At the DFT (PBEsol) level, half-Heusler AsLiZn (remark: doubtful) shows an ε(0) of 19.0. In experiments on it, the static permittivity is 10 (zincblende).

At the DFT (PBEsol) level, ordered Si<sub>0.5</sub>Ge<sub>2.5</sub>N<sub>4</sub> [I-4, tetragonal] shows an ε(0) of 11.7.

According to DFT (PBEsol), Mg2Cd2SeS3 [Cm] has an ε(0) of 8.2.

According to DFT (PBEsol), B<sub>3</sub>Ca<sub>2</sub>LiMg<sub>2</sub>N<sub>6</sub> [Fmmm, orthorhombic] has an ε(0) of 17.3.

According to DFT (PBE), ordered ZnTe<sub>0.25</sub>S<sub>0.75</sub> [P-43m, cubic] (remark: doubtful) has an ε(0) of 10.5.

At the DFT (PBEsol) level, Na<sub>2</sub>O<sub>4</sub>Se [Fddd, orthorhombic] shows an ε(0) of 6.3.

At the PBE+D3(BJ) level, YOI [P4/nmm] shows an ε(0) of 12.9.

According to DFT (PBE), Cs2AgInCl6 double perovskite [Fm-3m] (remark: doubtful) has an ε(0) of 11.3.

At the DFT (PBEsol) level, Ga3Al3As3Sb2P [P31m] (remark: doubtful) shows an ε(0) of 13.9.

According to DFT (PBE), Ge4SnSiN8 [P1] has an ε(0) of 13.1.

At the DFT (PBEsol) level, B<sub>6</sub>P [R-3m, rhombohedral] shows an ε(0) of 7.9.

At the DFT (LDA) level, ordered Sc<sub>0.5</sub>In<sub>0.5</sub>N [Pmmn, orthorhombic] shows an ε(0) of 40.0.

At the DFT (PBE) level, BaMgNa<sub>2</sub>O<sub>8</sub>P<sub>2</sub> [P-3, trigonal] shows an ε(0) of 11.1.

According to DFT (r2SCAN), wurtzite GaN [P6<sub>3</sub>mc, hexagonal] has an ε(0) of 9.9. In experiments on it, the static permittivity is 9 (wurtzite).

According to DFT (PBEsol), ordered Al<sub>0.5</sub>In<sub>0.5</sub>N [Cm, monoclinic] has an ε(0) of 10.9.

At the DFT (PBEsol) level, ordered Hf<sub>0.5</sub>Zr<sub>0.5</sub>O<sub>2</sub> [I-4m2, tetragonal] shows an ε(0) of 14.0. When Hf0.5Zr0.5O2 (alloy, Pca21) is measured, the static permittivity is 36 (10 nm film, 1 kHz, zero bias, oxygen-rich (10 s ozone dose), ferroelectric, small-signal capacitance).

According to DFT (PBE), ordered Ga<sub>0.6</sub>Al<sub>0.4</sub>P<sub>0.8</sub>As<sub>0.2</sub> [Imm2, orthorhombic] has an ε(0) of 12.4.

According to DFT (r2SCAN), vacancy-ordered double perovskite Cl<sub>6</sub>Cs<sub>2</sub>Pt has an ε(0) of 5.0.

At the DFT (PBEsol) level, Ba<sub>2</sub>SrCl<sub>6</sub> (barium strontium chloride) [P-62m, hexagonal] shows an ε(0) of 10.1.

At the DFT (PBE) level, GeSiN2O [P21] shows an ε(0) of 6.9.

At the DFT (PBE) level, ordered Mg<sub>0.25</sub>Zn<sub>0.75</sub>O [P-43m, cubic] (remark: doubtful) shows an ε(0) of 9.1.

At the PBEsol+D3(BJ) level, zinc-blende AlAs [F-43m] (remark: doubtful) shows an ε(0) of 11.3. In the lab, AlAs (F-43m) shows a static permittivity of 10.1 (zincblende, 300 K).

At the PBE+D3(BJ) level, MgSn<sub>2</sub>PbO<sub>4</sub> (magnesium tin lead oxide) [I4mm, tetragonal] shows an ε(0) of 14.3.

At the DFT (LDA) level, F<sub>2</sub>HK [I4/mcm, tetragonal] shows an ε(0) of 5.2.

At the DFT (PBEsol) level, ordered K<sub>0.5</sub>Li<sub>0.5</sub>Ta<sub>0.5</sub>Nb<sub>0.5</sub>O<sub>3</sub> [C2, monoclinic] shows an ε(0) of 13.8.

According to DFT (r2SCAN), β-N<sub>4</sub>Si<sub>3</sub> has an ε(0) of 7.7. Experimentally, it has a static permittivity of 7.9 (β, ceramic, 298 K).

At the DFT (PBE) level, Al<sub>3</sub>P<sub>2</sub>Sb [Cc, monoclinic] (remark: doubtful) shows an ε(0) of 11.8.

At the DFT (PBEsol) level, AlBGa<sub>2</sub>P<sub>4</sub> [Cm, monoclinic] (remark: doubtful) shows an ε(0) of 12.0.

According to DFT (PBE), ordered Mg<sub>0.5</sub>Zn<sub>0.5</sub>SnO<sub>3</sub> [R3, rhombohedral] has an ε(0) of 13.8.

At the DFT (PBEsol) level, ordered Cs<sub>0.75</sub>Rb<sub>0.25</sub>H [Pm-3m, cubic] shows an ε(0) of 11.2.

At the DFT (PBEsol) level, ordered Hf<sub>0.5</sub>Ti<sub>0.5</sub>O<sub>2</sub> [I4<sub>1</sub>/a, tetragonal] shows an ε(0) of 31.2. Experimentally, Hf0.5Ti0.5O2 (Pbcn) has a static permittivity of 33.3 (ceramic, quenched (high) form).

At the DFT (PBEsol) level, C<sub>2</sub>SiZr [P6<sub>3</sub>mc, hexagonal] (remark: doubtful) shows an ε(0) of 20.0.